DFT results

crystal & space group & case & method & remark & Mo-Si bond length (most elongated bond) under a biaxial strain of 10% [Å] & Mo-Si bond length (most elongated bond) under a biaxial strain of 12% [Å] & Mo-Si bond length (most elongated bond) under a biaxial strain of 13% [Å] & Mo-Si bond length (most elongated bond) under a biaxial strain of 13.5% [Å] & Mo-Si bond length (most elongated bond) under a biaxial strain of 14% [Å] \\
\hline
MoSi2 & I4/mmm & C11b structure, in biaxial tension in (100), equal strains in the plane, free along its normal & DFT-r2SCAN & past the first instability in r2SCAN & 2.941 & 3.018 & 3.059 & 3.077 & 3.103 \\